Calculated properties

Q: What does DFT (r2SCAN) give for In3Cu3Se4Br4 (#81)?
A: The ΔHf is -0.7 eV atom⁻¹.

Task: estimate the r2SCAN+rVV10 result for KVO3·H2O (#1).
Answer: ΔHf -1.9 eV atom⁻¹

Task: estimate the r2SCAN+D4 result for GeWO4 (Cc).
Answer: ΔHf -2.0 eV atom⁻¹

Task: estimate the DFT (r2SCAN) result for MgC2N2 (#215).
Answer: ΔHf -0.1 eV atom⁻¹